## conversion of surface-bound cyclo[C(C)CHCHCHCH] to cyclo[C(C)CCHCHCH] by O adatoms, with OH* as co-product, on Rh(211)
harmonic transition-state theory on optB88-vdW//rev-vdW-DF2 results
remark: the same calculation in rev-vdW-DF2 missed its lab check on barriers
log10 of the forward rate constant in s⁻¹ (200 °C, per site at unit coverages): -2.1
log10 of the forward rate constant in s⁻¹ (300 °C, per site at unit coverages): 0.5
log10 of the forward rate constant in s⁻¹ (400 °C, per site at unit coverages): 2.3
log10 of the backward rate constant in s⁻¹ (300 °C, per site at unit coverages): 2.5

## amorphous In-Ga-Zn oxide (In:Ga:Zn = 3:1:1), O atom (bonded to 3 In and 1 Zn; 2.86 Å from the defect) at an O vacancy (charge +2; the missing O was bonded to 3 In and 1 Ga; nearest metals Ga at 2.1 Å, In at 2.5 Å, In at 2.5 Å, In at 2.7 Å and In at 3.3 Å)
LAK on r²SCAN geometries results
remark: such values missed their lab check; a learned potential made the glass
quadrupole coupling C_Q of ¹⁷O: 1.94 MHz

## gallium-doped Si3Ge (P-4m2) containing 3.8×10²⁰ cm⁻³ of substitutional Ga_Si (1.04% of that sublattice), ordered alloy, periodic array of neutral dopants, site beside 2 Si and 2 Ge, at the undoped r2SCAN lattice, site symmetry mm2, no spin-orbit coupling
TASK on r²SCAN geometries results
remark: the same calculation in HSE06 missed its lab check; another form is close in energy, and other methods may prefer it
computed change in the band gap on doping (between the host-like band edges): -0.050 eV

## the gas-phase dissociative ionization e⁻ + SiMe3(NEtMe) → SiMe3⁺ + NEtMe + 2 e⁻
B2GP-PLYP-D3(BJ)//ωB97X-D3(BJ) results
remark: not checked against measurements
thermochemical threshold energy at 0 K: 10.18 eV